compound; symmetry; method; shear modulus [GPa]; Young's modulus [GPa]
LiAlSe2; I-42d; r2SCAN meta-GGA; 20; 51